Computed values

At the SCAN+rVV10 level, C₁₀H₁₀Au₂Cl₂N₂S₂ (P1̄, triclinic) shows a calculated band gap of 2.32 eV.
According to rev-vdW-DF2, indium orthovanadate-III ((001) plane strained biaxially by +1%) has a calculated band gap of 3.15 eV.